At the r2SCAN on r2SCAN+rVV10 geometries level, intact adsorbed AlMe2(OiPr) on Ru(0001) surface with a monolayer of hydrogen adsorbed at fcc hollow sites (coverage 0.99 × 10¹⁴ cm⁻²) (remark: at best metastable, as a reacted form is lower) shows a work function with the adsorbate present of 4.94 eV.